InGaZnO₄ (amorphous, low density, 5.24 g/cm³), Ga atom (bonded to 4 O; 3.56 Å from the defect) at an O vacancy holding one H (charge -1; as H on metal; the missing O was bonded to 1 Ga and 2 Zn; nearest metals Zn at 1.6 Å, Ga at 1.7 Å, Zn at 2.1 Å, Zn at 2.8 Å and Zn at 3.7 Å) by HSE06 on r2SCAN geometries (remark: such values missed their lab check; a learned potential made the glass; it may ionize in a larger cell; metals trap two of the electrons, and in HSE06 such forms are almost never as stable as charge +1) => quadrupole coupling C_Q of ⁷¹Ga -8.7 MHz
Ga₂O₃ in the amorphous state, Ga atom (bonded to 4 O; 2.87 Å from the defect) at interstitial H (charge -1; as H on metal; nearest metals Ga at 1.6 Å, Ga at 2.4 Å, Ga at 2.6 Å, Ga at 2.9 Å and Ga at 2.9 Å) by HSE06 on r2SCAN geometries (remark: such values missed their lab check; a learned potential made the glass; the structure isn't a minimum in HSE06; usually not the lowest form at this charge) => quadrupole coupling C_Q of ⁷¹Ga 18.1 MHz